Simulation summary

When orthorhombic HfNb₂ (space group #63) is calculated with DFT-PBEsol, the average volume per atom is 18.8 Å^3/atom.

We ran DFT-PBEsol on WMoO4 (space group Imm2) and found that its average volume per atom is 16.9 Å^3/atom.

We ran B1WC on Mg4STe3 (space group Amm2) and found that its average volume per atom is 30.0 Å^3/atom.

We ran rMS-RPBEl on MnGa4 (space group Im-3m) (at 4 GPa) and found that its average volume per atom is 16.5 Å^3/atom.